Calculated properties

1. Si dangling bond (backed by three Si) near the interface of SiO2 on Si(001) under 1.5% biaxial tension, 0.9 Å into the Si from interface 2: DFT-HSE06 (remark: one site in one model; shallow levels aren't counted) thermodynamically stable charge state across the entire band gap of Si 0.00 e